First-principles data

According to r²SCAN, Fe6Co in I4/mmm, tetragonal has an energy of formation of -0.08 eV per atom.

According to GGA-PBEsol, Ru7CuAl6 in P4/mmm, tetragonal has an energy of formation of -0.46 eV per atom.

At the PET-MAD-S 1.6 (machine-learned potential) level, Zr3CuAl3Si2 in P-62m, hexagonal shows an energy of formation of -0.66 eV per atom.

According to GGA-PBEsol, ordered CdS0.6Se0.4 in Immm, orthorhombic has an energy of formation of -0.52 eV per atom.

According to GGA-PBEsol, Cd8SeSTe6 in Pm, monoclinic has an energy of formation of -0.41 eV per atom.

At the MACE-MPA-0 (machine-learned potential) level, NiCuAl3 in P3m1, trigonal shows an energy of formation of -0.42 eV per atom.

According to SevenNet-l3i5 (machine-learned potential), CaZrNi2Sb2 in R3m, rhombohedral has an energy of formation of -0.74 eV per atom.

At the rSCAN level, ordered Mo0.5W0.5Se3 in Amm2, orthorhombic (remark: doubtful: it includes the strain energy of another functional's geometry) shows an energy of formation of -0.06 eV per atom.

At the r²SCAN level, LuPd2Si in Pnma, orthorhombic shows an energy of formation of -1.00 eV per atom.

At the GGA-PBEsol level, LiBa4B3N6 in Im-3m, cubic shows an energy of formation of -1.08 eV per atom.

According to SevenNet-0+D3(BJ) (machine-learned potential), Rb2Li2SiO4 in P-1, triclinic has an energy of formation of -2.32 eV per atom.

According to HSE, ordered Ta0.25Nb0.75O2 in Immm, orthorhombic (remark: doubtful: it includes the strain energy of another functional's geometry) has an energy of formation of -2.62 eV per atom.

At the DFT-LDA level, Ca4S3 in R-3m (remark: doubtful: it includes the strain energy of another functional's geometry) shows an energy of formation of -1.98 eV per atom.

According to GGA-PBEsol, CaCuAl in Pnma has an energy of formation of -0.27 eV per atom.

At the SevenNet-l3i5 (machine-learned potential) level, Ni2AuZn in I-4m2, tetragonal shows an energy of formation of -0.10 eV per atom.

At the GAM level, Pd7Cu4Ga in P-3m1, trigonal (remark: doubtful: it includes the strain energy of another functional's geometry) shows an energy of formation of -0.25 eV per atom.

According to r²SCAN, distorted perovskite strontium hafnium sulfide has an energy of formation of -2.11 eV per atom.

According to GGA-PBEsol, Ti6CuTeSe in P-6, hexagonal has an energy of formation of -0.52 eV per atom.

According to PET-OMat-S (machine-learned potential), ScAuZnIn in F-43m, cubic has an energy of formation of -0.46 eV per atom.

According to r²SCAN, ZrTaCo4 in F-43m (remark: doubtful) has an energy of formation of -0.14 eV per atom.

At the HSE level, a sheet of In2ZrSe3 in P21/m (1 layer) (remark: doubtful: it includes the strain energy of another functional's geometry) shows an energy of formation of -0.93 eV per atom.

At the r²SCAN+D3(BJ) level, a two-dimensional (2D) nanosheet of Hf2TaSe6 in C2/m, monoclinic (1L) shows an energy of formation of -1.22 eV per atom.

At the PET-OMAD-S (machine-learned potential) level, Sr2Ga3 in Cmcm, orthorhombic shows an energy of formation of -0.48 eV per atom.

At the HSE level, Ba4Si2Te7S in Pm, monoclinic (remark: doubtful: it includes the strain energy of another functional's geometry) shows an energy of formation of -1.32 eV per atom.

According to r²SCAN, Cs4Pb4I9Br3 in Pm, monoclinic has an energy of formation of -1.41 eV per atom.

At the SCAN+rVV10 level, Hf5TiN5 in C2/m, monoclinic (remark: doubtful: it includes the strain energy of another functional's geometry) shows an energy of formation of -1.84 eV per atom.

At the MACE-MPA-0 (machine-learned potential) level, Rh4Cu in I4/m, tetragonal shows an energy of formation of 0.03 eV per atom.

At the PET-OMat-S (machine-learned potential) level, KBiTe2 in R-3m, rhombohedral shows an energy of formation of -0.62 eV per atom.

At the TM level, Zr2Nb2CN3 in R3m, rhombohedral (remark: doubtful: it includes the strain energy of another functional's geometry) shows an energy of formation of -1.36 eV per atom.

At the PET-MAD-S 1.6 (machine-learned potential) level, Mg4RhCu in I422, tetragonal shows an energy of formation of -0.27 eV per atom.

At the MACE-MPA-0 (machine-learned potential) level, Zr12O3N in P312, trigonal shows an energy of formation of -1.29 eV per atom.

At the HSE level, Y6RuGa2 in P-62m, hexagonal (remark: doubtful: it includes the strain energy of another functional's geometry) shows an energy of formation of -0.49 eV per atom.